Calculated properties

r²SCAN gives Ga2AlSb3 (space group I-4m2, no. 119) a hole effective mass (harmonic mean over directions) of 0.116 m0.

SevenNet-0 (machine-learned potential) gives C54 TiSi2 (uniaxial strain ε = +2.25% along [010]) an energy relative to the unstrained structure of 2.966 meV/atom and a σ (uniaxial, tension positive) of 3.039 GPa.